At the transition-state theory on optB88-vdW//r²SCAN+rVV10 level, the reaction Ru(EtCp)2 → C14H17Ru* + H* (by C-H scission; Ru(EtCp)2 = bis(ethylcyclopentadienyl)ruthenium) at a full inhibitor layer of butyl(dimethylamino)dimethylsilane (bound by SiMe2(nBu)(NMe2) → SiC8H20N* + ½ H2; 1.9 per nm²), less one molecule per cell, on bare Ru(0001) (1.57 nm² cell, gas at 10 Pa) (remark: not checked against measurements; an unconfirmed saddle; the inhibitors move aside, over an unknown barrier; with estimated vibrations) shows a Arrhenius activation energy of the reaction from the adsorbed state (250 °C) of 0.95 eV, a log10 of the rate constant of the reaction from the adsorbed state in s⁻¹ (250 °C) of 3.9, a log10 of the reverse rate constant in s⁻¹ (250 °C) of -10.2 and a log10 of the reaction probability per collision (250 °C) of -2.0.

At the transition-state theory on HSE06-D3(BJ)//r²SCAN+rVV10 level, the reaction O-H* + Hf(NO3)4 → O-Hf(NO3)3* + HNO3 at a full inhibitor layer of aniline (bound by aniline + OH* → C6H6N* + H2O; 4.2 per nm²), less one molecule per cell, on a-HfO$_{2}$ slab with 6.7 surface OH per nm² (1.19 nm² slab cell, gas phase at 10 Pa) (remark: not checked against measurements; from a constrained structure, not a true saddle; one patch of a glass that a learned potential made; with estimated vibrations) shows a Arrhenius activation energy of the reaction from the adsorbed state (250 °C) of 0.65 eV, a log10 of the rate constant of the reaction from the adsorbed state in s⁻¹ (250 °C) of 3.8 and a log10 of the reaction probability per collision (250 °C) of -7.4.

According to transition-state theory on HSE06-D3(BJ)//r²SCAN+rVV10, the reaction O-H* + Mn(iPr-amd)2 → O-Mn(iPr-amd)* + HiPr-amd (Mn(iPr-amd)2 = bis(N,N'-diisopropylacetamidinato)manganese) at a full inhibitor layer of (dimethylamino)trimethylsilane (bound by SiMe3(NMe2) + H* → SiC3H9* + C2H7N; 0.7 per nm²) on methylated amorphous SiO2 (a model of SiOCH), with 2.8 Si-CH3 and 1.4 OH per nm² (1.45 nm² cell, gas at 10 Pa) (remark: not checked against measurements; from a constrained structure, not a true saddle; one patch of a glass that a learned potential made; the slab may have a lower form; with estimated vibrations) has a Arrhenius activation energy of the reaction from the adsorbed state (250 °C) of 0.29 eV, a log10 of the rate constant of the reaction from the adsorbed state in s⁻¹ (250 °C) of 6.5, a log10 of the reverse rate constant in s⁻¹ (250 °C) of 3.0 and a log10 of the forward rate per site in s⁻¹, ignoring the reverse reaction (250 °C) of 0.3.

At the transition-state theory on r²SCAN+rVV10 level, the reaction [C4H9S]* + Ru(cymene)(chd) → [C4H9S]Ru(cymene)* + chd (Ru(cymene)(chd) = (1,3-cyclohexadiene)(p-cymene)ruthenium) at a full inhibitor layer of butanethiol (bound by BuSH → C4H9S* + ½ H2; 5.6 per nm²) on pristine (100) surface of TiN (1.78 nm² slab cell, gas phase at 10 Pa) (remark: not checked against measurements; from a constrained structure, not a true saddle; its electronic state is in doubt; the reference layer relaxed to a lower form; with estimated vibrations) shows a Arrhenius activation energy of the reaction from the adsorbed state (250 °C) of 6.47 eV, a log10 of the prefactor of the reaction from the adsorbed state in s⁻¹ (250 °C) of 12.6, a log10 of the rate constant of the reaction from the adsorbed state in s⁻¹ (250 °C) of -49.7 and a log10 of the reaction probability per collision (250 °C) of -64.5.